a CaScZnGa(110) slab (F-43m) (4.9 Å film) was studied in DFT (PBEsol), where its surface energy equals 0.78 J/m².
Within PET-MAD-S 1.6 (machine-learned potential), Mo2Si3C5 (Imm2) is found to have a volume of 11.3 Å³ per atom.